- BiSbSTe2 in R3m, sheet, 2 layers: PBEsol+D3 (remark: doubtful) electron affinity χ 5.52 eV
- ordered Hf0.5Ti0.5S2 in P2/m, monoclinic, two-dimensional (2D) nanosheet, 1 layer: PBE+D3(BJ) electron affinity χ 5.64 eV